First-principles data

crystal, space group, system, theory, typical d_NN(V–V) [Å], typical separation of V from its nearest Al neighbour [Å], typical d_NN(Al–Al) [Å]
vanadium trialuminide (Al3V), "I4/mmm, no. 139", "disorder due to antisite defects, D022 structure, long-range order parameter 0.75, where 1 is ordered and 0 random, begun with parallel moments", GGA-PBEsol, 2.81, 2.64, 2.66